Crystal	Case	Functional	Largest C2H4-Ir-N angle [degrees]	θ(N–Ir–N) [deg]
gaseous Ir(Me-amd)(C2H4)2⁻	doublet, anion of: (N,N'-dimethylacetamidinato)bis(ethylene)iridium	ωB97X-D3(BJ)	112	58